[RPBE] N solute atom at the Σ3 (111) symmetric tilt grain boundary about [1-10] in fcc Ir, one solute per 0.77 nm² of boundary area (remark: the same calculation in r2SCAN missed its lab check): solute trapping energy at the most stable trap site relative to an interstitial site in bulk Ir, negative if trapped = -0.07 eV